Computed values

formula  symmetry  case  theory  remark  smallest-magnitude principal value of the ¹⁷O hyperfine tensor [MHz]  oxygen-17 hyperfine interaction tensor eigenvalue with the middle absolute value [MHz]  oxygen-17 hyperfine interaction tensor eigenvalue farthest from zero [MHz]  core-polarisation term of the isotropic ¹⁷O HFCC [MHz]
InGaZnO4  P2/m  N on O's site next to Si on Ga's site, Ga and Zn ordered in rows, charge +1, spin 1/2, on the O site with 2 Ga and 2 Zn at a mean 2.03 Å, about C1 symmetry, nucleus: O with 1 Ga at 1.85 Å and 2 Zn at 1.95 to 1.96 Å, 2.67 Å from the atom with the most spin  DFT-HSE06  -  -19.8  -19.9  -52.2  8.70
alpha-quartz SiO2  P3221  H–N defect pair (H_i–N_O), charge -1, spin 1/2, about C1 symmetry, nucleus: O with 2 Si at 1.60 to 1.69 Å, 2.87 Å from the atom with the most spin  DFT-HSE06  this charge is never the stable one  -105  -106  -144  8.36
corundum (Al2O3)  -  Fe at the Al position (Fe_Al), charge -1, spin 2, about C1 symmetry, nucleus: O with 3 Al at 1.80 to 1.92 Å and 1 Fe at 2.00 Å, 2.0 Å from the atom with the most spin  DFT-HSE06  -  -6.28  -8.26  -13.2  1.31
monoclinic HfO2  P21/c  Si at the Hf position (Si_Hf), charge -1, spin 1/2, about C1 symmetry, nucleus: O with 1 Si at 1.67 Å and 2 Hf at 2.11 to 2.19 Å, 1.67 Å from the atom with the most spin  DFT-HSE06  -  -54.2  -55.6  -80.9  5.42
wurtzite ZnO  P63mc  vacancy–Si defect pair (V_Zn–Si_Zn), charge +2, spin 1, about Cs symmetry, nucleus: O with 4 Zn at 1.95 to 1.99 Å, 3.02 Å from the atom with the most spin, mean of 2 alike  DFT-HSE06  -  0.80  0.82  -8.79  2.67
baddeleyite (ZrO2)  -  Fe at the Zr position (Fe_Zr), charge -1, spin 5/2, about C1 symmetry, nucleus: O with 1 Fe at 1.96 Å and 2 Zr at 2.03 to 2.14 Å, 1.96 Å from the atom with the most spin  DFT-HSE06  -  -10.7  -12.0  -19.7  3.69